Computed values

## monoclinic HfO2, Li_i-Ti_Hf associate, spin magnetic moments of 0 and 1 μB in charge states +1 and 0, respectively
DD-r²SCAN results
remark: the host also self-traps holes; such values missed their lab check
full width at half maximum of the emission band at 0 K for hole capture at charge 0: 0.50 eV

## diamond cubic Si, S_Si-B_Si associate, spin magnetic moments of 0 and 1 μB in charge states +1 and 0, respectively
r2SCAN results
remark: such values missed their lab check
0 K emission peak width (FWHM) for capture of a CBM electron by the +1 charge state: 0.07 eV
full width at half maximum of the emission band at 0 K for hole capture at charge 0: 0.08 eV

## rutile GeO2 (P4_2/mnm, #136), Ni_Ge, spin magnetic moments of 0 and 1 μB in charge states 0 and -1, respectively
HISS results
remark: such values missed their lab check
0 K emission peak width (FWHM) for capture of a CBM electron by the 0 charge state: 0.67 eV

## beta-Si3N4, Si_N-Al_Si associate, at the N site with 3 Si neighbors (average distance 1.74 Å), spin moment 1 μB in the -1 charge state and 0 μB in the -2 charge state
r2SCAN results
remark: one charge is never the lowest (negative U); the pair isn't bound at some charges; such values missed their lab check
0 K emission peak width (FWHM) for capture of a CBM electron by the -1 charge state: 0.52 eV
full width at half maximum of the emission band at 0 K for hole capture at charge -2: 0.53 eV

## 4H-SiC (P6_3mc, #186), C vacancy neighboring a vanadium-on-Si substitution, C at the h site, Si at the k site, total moment 1 μB for q = +2 and 2 μB for q = +1, metastable geometry for q = +1
DD-r²SCAN results
remark: such values missed their lab check
0 K emission peak width (FWHM) for capture of a CBM electron by the +2 charge state: 0.38 eV

## ordered Hf0.5Zr0.5O2 (Pc, #7), V_O-V_O associate, on the O site with 2 Hf + 2 Zr neighbours at a mean 2.19 Å and the O site with 2 Hf + 2 Zr neighbours at a mean 2.19 Å, net spin 1 μB at charge +1 and 0 μB at charge 0, metastable configuration at charge +1
r2SCAN results
remark: such values missed their lab check
0 K emission peak width (FWHM) for capture of a CBM electron by the +1 charge state: 0.43 eV

## 2H-AlN, V_Al-S_N associate, spin magnetic moments of 3 and 2 μB in charge states +1 and 0, respectively
HISS results
remark: the spin is unsure; such values missed their lab check
0 K emission peak width (FWHM) for capture of a CBM electron by the +1 charge state: 0.59 eV
full width at half maximum of the emission band at 0 K for hole capture at charge 0: 0.61 eV

## cubic diamond (C), Pd_C, spin magnetic moments of 0 and 1 μB in charge states +2 and +1, respectively
HISS results
remark: such values missed their lab check
0 K emission peak width (FWHM) for capture of a CBM electron by the +2 charge state: 0.25 eV
full width at half maximum of the emission band at 0 K for hole capture at charge +1: 0.23 eV

## sinoite (Si2N2O), vanadium-on-Si substitution, spin magnetic moments of 1 and 2 μB in charge states 0 and -1, respectively
DD-r²SCAN results
remark: such values missed their lab check
0 K emission peak width (FWHM) for capture of a CBM electron by the 0 charge state: 0.64 eV
full width at half maximum of the emission band at 0 K for hole capture at charge -1: 0.63 eV

## corundum (Al2O3), H_i-Ga_Al associate, spin magnetic moments of 1 and 0 μB in charge states -2 and -3, respectively, metastable in charge state -3
DD-r²SCAN results
remark: the pair isn't bound at some charges; such values missed their lab check
full width at half maximum of the emission band at 0 K for hole capture at charge -3: 0.79 eV

## cubic MgO (Fm-3m, #225), vanadium-on-Mg substitution, spin magnetic moments of 0 and 1 μB in charge states +3 and +2, respectively
r2SCAN results
remark: such values missed their lab check
0 K emission peak width (FWHM) for capture of a CBM electron by the +3 charge state: 0.65 eV

## m-ZrO2, C_O, at the O site with 3 Zr neighbors (average distance 2.09 Å), spin moment 1 μB in the +1 charge state and 0 μB in the 0 charge state, with the 0 charge state in a metastable structure
HSE06 results
remark: one charge is never the lowest (negative U); such values missed their lab check
0 K emission peak width (FWHM) for capture of a CBM electron by the +1 charge state: 0.53 eV

## zinc-blende GaP (F-43m, #216), V_P, spin magnetic moments of 1 and 0 μB in charge states 0 and -1, respectively
HSE06 results
remark: one charge is never the lowest (negative U); such values missed their lab check
0 K emission peak width (FWHM) for capture of a CBM electron by the 0 charge state: 0.20 eV
full width at half maximum of the emission band at 0 K for hole capture at charge -1: 0.17 eV

## wurtzite GaN (P63mc), In on Ga's site next to interstitial H, net spin 1 μB at charge 0 and 0 μB at charge -1, in a metastable form at charge 0
HSE06 results
remark: one charge is never the lowest (negative U); the pair isn't bound at some charges; such values missed their lab check
full width at half maximum of the emission band at 0 K for hole capture at charge -1: 0.42 eV

## zinc-blende InP, Tc_In, spin magnetic moments of 2 and 1 μB in charge states +2 and +1, respectively
HISS results
remark: such values missed their lab check
0 K emission peak width (FWHM) for capture of a CBM electron by the +2 charge state: 0.13 eV

## β-Ga2O3, Na_Ga, at the Ga site with 6 O neighbors (average distance 2.00 Å), spin moment 1 μB in the +1 charge state and 0 μB in the 0 charge state
DD-r²SCAN results
remark: such values missed their lab check
0 K emission peak width (FWHM) for capture of a CBM electron by the +1 charge state: 0.58 eV